Computed values

Within r2SCAN, Sr2Fe2O5 [Pbam, no. 55] is found to have a theoretical density of 5.28 g/cm3, an energy above the convex hull of competing phases of -5 meV per atom and a cohesive energy E_c of 5.39 eV atom⁻¹.
AlCrV2O8 [C2/m] was studied in r2SCAN+U, where its formation energy per atom equals -2.56 eV atom⁻¹.